DFT results

| Crystal | System | Method | Remark | log10 of the site-normalised net rate (s⁻¹) at 150 °C, parallel reactions not considered | log10 of the site-normalised net rate (s⁻¹) at 250 °C, parallel reactions not considered | log10 of the site-normalised net rate (s⁻¹) at 350 °C, parallel reactions not considered | log10 of the site-normalised net rate (s⁻¹) at 450 °C, parallel reactions not considered |
|---|---|---|---|---|---|---|---|
| amorphous WO₃ with 4.1 × 10¹⁴ OH/cm² (model of W native oxide) | reaction Ru(C6H6)(chd) → C12H13Ru* + H* (by C-H scission; Ru(C6H6)(chd) = (benzene)(1,3-cyclohexadiene)ruthenium), 1.46 nm² slab cell, gas phase at 10 Pa | transition-state theory on optB88-vdW//r²SCAN+rVV10 | r2SCAN+rVV10 missed its lab check on sticking probabilities; a lower path may exist; one patch of a glass that a learned potential made; the product can fall back, so it assumes a further step that takes 1 s; with estimated vibrations | -15.4 | -15.4 | -15.4 | -15.4 |